reaction Ti(N(CH3)2)3(Cp)* → Ti(CH3NCH2)(N(CH3)2)2(Cp)* + H* on Si-terminated C54-TiSi2(111) precovered with 4.4 I per nm², surface cell area 1.82 nm² by optB88-vdW//rev-vdW-DF2 (remark: the same calculation in rev-vdW-DF2 missed its lab check on clean surfaces' barriers; it binds differently on the clean surface) -> energy of the transition state less that on the clean surface, both relative to the gas 0.05 eV
the reaction Si2Cl6* → 2 SiCl3* on Si-terminated tetragonal MoSi2(112) precovered with 12.1 F per nm², 1.24 nm² cell by optB88-vdW//rev-vdW-DF2 (remark: the same calculation in rev-vdW-DF2 missed its lab check on clean surfaces' barriers; the surface itself rearranges; may include a further rebuilding of the surface; the clean surface's value is doubtful; only an estimate, as no saddle converged; it binds differently on the clean surface) -> energy of the transition state less that on the clean surface, both relative to the gas 2.29 eV
reaction NiCp2* → Ni(cyclo[CCHCHCHCH])(Cp)* + H* on Ni/Si-terminated NiSi(111) precovered with 3.9 I per nm², surface cell area 1.54 nm² by RPBE//rev-vdW-DF2 -> energy of the transition state less that on the clean surface, both relative to the gas 0.92 eV
reaction Ni(CH2CHCH2)(Cp)* → Ni(CH2CCH2)(Cp)* + H* on Si-terminated NiSi2(111) precovered with 5.2 CH2CHCH2 per nm², surface cell area 1.15 nm² by r2SCAN+rVV10//rev-vdW-DF2 (remark: the same calculation in rev-vdW-DF2 missed its lab check on clean surfaces' barriers; the layer has a lower arrangement that the search missed; the surface itself rearranges; counts from the reactant's rearranged layer; the top may be too high, as its layer is in a higher form than the reactant's; the search may have missed a lower arrangement of the layer; it binds differently on the clean surface; the clean surface's value is doubtful) -> energy of the transition state less that on the clean surface, both relative to the gas 2.68 eV
adsorbed AlH(CH3)2 splitting into adsorbed AlH(CH3) and adsorbed CH3 on the Al-terminated (110) facet of Al3Ta, precovered with 8.6 CH3O nm⁻², surface cell area 1.4 nm² by r2SCAN+rVV10//rev-vdW-DF2 (remark: the same calculation in rev-vdW-DF2 missed its lab check on clean surfaces' barriers; the layer has a lower arrangement that the search missed; the surface itself rearranges; the layer rearranges into a higher form than its reference, and a lower one may exist; only an estimate, as no saddle converged; it binds differently on the clean surface) -> energy of the transition state less that on the clean surface, both relative to the gas 1.88 eV
Si3H8* dissociation to SiH3SiHSiH3* and H* on the Co/Si-terminated CoSi(100) surface with 13.7 preadsorbed Si atoms per nm², surface cell area 1.17 nm² by rev-vdW-DF2 (remark: this method missed its lab check on clean surfaces' barriers; it binds differently on the clean surface; the clean surface's value is doubtful) -> energy of the transition state less that on the clean surface, both relative to the gas 3.03 eV
reaction SiH* → H* + Si* on Si-terminated Mo3Si(110) precovered with 8.9 C per nm², surface cell area 1.35 nm² by optB88-vdW//rev-vdW-DF2 (remark: the same calculation in rev-vdW-DF2 missed its lab check on clean surfaces' barriers; the barrier may be far too high, as the path may not begin at the reactant's lowest pose; the surface itself rearranges; the layer rearranges into a higher form than its reference, and a lower one may exist; may include a further rebuilding of the surface) -> energy of the transition state less that on the clean surface, both relative to the gas 1.31 eV
reaction Ru(CH3)Cp(CO)2* → Ru(cyclo[CCHCHCHCH])(CH3)(CO)2* + H* on Ru(0001) precovered with 1.9 (Cp) per nm², surface cell area 1.59 nm² by r2SCAN+rVV10//rev-vdW-DF2 (remark: the same calculation in rev-vdW-DF2 missed its lab check on clean surfaces' barriers; the clean surface's value is doubtful) -> energy of the transition state less that on the clean surface, both relative to the gas 0.06 eV
reaction Al(C2H5)3* → Al(C2H5)2* + C2H5* on Al/Ni-terminated NiAl(110) precovered with 1.2 iPr-amd per nm², 1.64 nm² cell, iPr-amd: N,N'-diisopropylacetamidinate by rev-vdW-DF2 (remark: this method missed its lab check on clean surfaces' barriers; an earlier saddle may be higher; the clean surface's cell may differ in width) -> energy of the transition state less that on the clean surface, both relative to the gas 0.64 eV
the reaction CH3OH* → CH2OH* + H* on Mo(110) precovered with 2.3 (EtCp) per nm², 1.75 nm² cell by r2SCAN+rVV10//rev-vdW-DF2 (remark: the same calculation in rev-vdW-DF2 missed its lab check on clean surfaces' barriers; it binds differently on the clean surface; the clean surface's cell may differ in width) -> energy of the transition state less that on the clean surface, both relative to the gas 0.49 eV
reaction Rh(MeCp)(chd)* → Rh(MeCp)* + chd* on Rh(111) precovered with 1.3 (MeCp) per nm², 1.57 nm² cell, chd: 1,3-cyclohexadiene by optB88-vdW//rev-vdW-DF2 (remark: the same calculation in rev-vdW-DF2 missed its lab check on clean surfaces' barriers; the barrier may be too high, as the path starts above the reactants' lowest state; the saddle is mainly another motion than the bond's breaking; the clean surface's value is doubtful) -> energy of the transition state less that on the clean surface, both relative to the gas 0.68 eV
reaction Ru(acac)2(CO)2* → Ru(acac)2(CO)* + CO* on Al-terminated RuAl(100) precovered with 2.5 CH3 per nm², 1.61 nm² cell, acac: acetylacetonate by optB88-vdW//rev-vdW-DF2 (remark: the same calculation in rev-vdW-DF2 missed its lab check on clean surfaces' barriers; the clean surface was searched harder than the layer; it binds differently on the clean surface) -> energy of the transition state less that on the clean surface, both relative to the gas -1.55 eV
reaction Ir(MeCp)(chd)* → Ir(MeCp)* + chd* on Ir(111) precovered with 5.6 NH per nm², 1.61 nm² cell, chd: 1,3-cyclohexadiene by optB88-vdW//rev-vdW-DF2 (remark: the same calculation in rev-vdW-DF2 missed its lab check on clean surfaces' barriers; the layer has a lower arrangement that the search missed; the search may have missed a lower arrangement of the layer; a lower path, on which other bonds change too, may exist; the clean surface's value is doubtful; DFT didn't follow the whole path; it binds differently on the clean surface) -> energy of the transition state less that on the clean surface, both relative to the gas 0.43 eV
reaction Cu(dmap)2* → Cu(CH3N(CH3)CH2CH(CH2)O)(dmap)* + H* on Al-terminated θ-CuAl2(001) precovered with 1.6 dmap per nm², 1.83 nm² cell, dmap: 1-dimethylamino-2-propoxide by optB88-vdW//rev-vdW-DF2 (remark: the same calculation in rev-vdW-DF2 missed its lab check on clean surfaces' barriers; the surface itself rearranges; the layer rearranges into a higher form than its reference, and a lower one may exist; it binds differently on the clean surface) -> energy of the transition state less that on the clean surface, both relative to the gas 1.29 eV
elementary step Co(CO)3(NO)* → Co(CO)3* + NO* over the Al/Co termination of CoAl(110) after deposition of 14.3 Al atoms per nm², surface cell area 0.91 nm² by r2SCAN+rVV10//rev-vdW-DF2 (remark: the same calculation in rev-vdW-DF2 missed its lab check on clean surfaces' barriers; the surface itself rearranges; only an estimate, as no saddle converged; the slab's lower magnetic state isn't used; the clean surface's value is doubtful) -> energy of the transition state less that on the clean surface, both relative to the gas 0.38 eV
reaction Al(C2H5)3* → Al(C2H5)2* + C2H5* on Al-terminated γ-TiAl(110) precovered with 3.7 N(CH3)2 per nm², surface cell area 1.37 nm² by r2SCAN+rVV10//rev-vdW-DF2 (remark: the same calculation in rev-vdW-DF2 missed its lab check on clean surfaces' barriers; the barrier may be far too high, as the path may not begin at the reactant's lowest pose; the layer rearranges into a higher form than its reference, and a lower one may exist; getting through the layer probably has a higher barrier; the slab's lower magnetic state isn't used; it binds differently on the clean surface) -> energy of the transition state less that on the clean surface, both relative to the gas 1.35 eV
reaction Ni(CH2CHCH2)(Cp)* → Ni(cyclo[CCHCHCHCH])(CH2CHCH2)* + H* on Ni-terminated δ-Ni2Si(100) (axes b < a < c) precovered with 7.6 H per nm², surface cell area 1.05 nm² by rev-vdW-DF2 (remark: this method missed its lab check on clean surfaces' barriers; the layer rearranges into a higher form than its reference, and a lower one may exist; DFT didn't follow the whole path; it binds differently on the clean surface) -> energy of the transition state less that on the clean surface, both relative to the gas 1.22 eV
reaction ScCp3* → Sc(cyclo[CCHCHCHCH])Cp2* + H* on Al/Sc-terminated Al3Sc(111) precovered with 3.4 C2H5 per nm², surface cell area 2.03 nm² by rev-vdW-DF2 (remark: this method missed its lab check on clean surfaces' barriers; the surface itself rearranges; the layer rearranges into a higher form than its reference, and a lower one may exist) -> energy of the transition state less that on the clean surface, both relative to the gas 0.50 eV
TiCl4* → TiCl3* + Cl* on the Al-terminated Al3Ti(110) surface with 3.6 CH3CH(CH2)CH3/nm² preadsorbed, surface cell area 1.4 nm² by r2SCAN+rVV10//rev-vdW-DF2 (remark: the same calculation in rev-vdW-DF2 missed its lab check on clean surfaces' barriers; the layer rearranges into a higher form than its reference, and a lower one may exist; getting through the layer probably has a higher barrier; it binds differently on the clean surface) -> energy of the transition state less that on the clean surface, both relative to the gas 2.07 eV
elementary step Ta(CH3)3Cl2* → Ta(CH3)2Cl2* + CH3* over the Si termination of TaSi2(10-12) in the presence of preadsorbed iodine (6.5 atoms/nm²), surface cell area 1.53 nm² by optB88-vdW//rev-vdW-DF2 (remark: the same calculation in rev-vdW-DF2 missed its lab check on clean surfaces' barriers; the surface itself rearranges; the layer rearranges into a higher form than its reference, and a lower one may exist; the search may have missed a lower arrangement of the layer; only an estimate, as no saddle converged; it binds differently on the clean surface) -> energy of the transition state less that on the clean surface, both relative to the gas 2.07 eV
elementary step Rh(CH2CHCH2)(CO)2* → Rh(CH2CHCH2)(CO)* + CO* over the Al/Rh termination of RhAl(110) after deposition of 15.8 Al atoms per nm², surface cell area 1.01 nm² by rev-vdW-DF2 (remark: this method missed its lab check on clean surfaces' barriers; the surface itself rearranges; it binds differently on the clean surface) -> energy of the transition state less that on the clean surface, both relative to the gas 1.19 eV
cleavage of SiH2I2* into SiH2I* + I* on a tetragonal WSi2(112) slab terminated by Si and pre-covered by 4.0 N(CH3)2 per nm², surface cell area 1.24 nm² by rev-vdW-DF2 (remark: this method missed its lab check on clean surfaces' barriers; the barrier may be too high, as the path starts above the reactants' lowest state; the saddle has no imaginary mode on a rigid slab; the layer rearranges into a higher form than its reference, and a lower one may exist; it binds differently on the clean surface) -> energy of the transition state less that on the clean surface, both relative to the gas 0.91 eV
Pt(CH3)2(CO)2(ads) → Pt(CH2)(CH3)(CO)2(ads) + H(ads) on Si-terminated PtSi(011), axes b < a < c, at an I precoverage of 5.7 nm⁻², surface cell area 1.58 nm² by r2SCAN+rVV10//rev-vdW-DF2 (remark: the same calculation in rev-vdW-DF2 missed its lab check on clean surfaces' barriers; the surface itself rearranges; it binds differently on the clean surface) -> energy of the transition state less that on the clean surface, both relative to the gas 3.06 eV